formula  case  functional  upward displacement of the Mo atom at 172.43 fs [Å]  upward displacement of the Mo atom at 224.73 fs [Å]
initially bare Mo(100), then modified (added F: 2.5 per nm²)  recoil ejection of Mo from the surface, kick along the outward normal to the Mo atom, which has 9 Mo-Mo and 1 Mo-F bonds to the surface and lies 1.70 Å below the highest atom, 0.79 nm² cell at 0 K, one trajectory after a recoil of 7.291 eV  r2SCAN molecular dynamics  3.52  4.02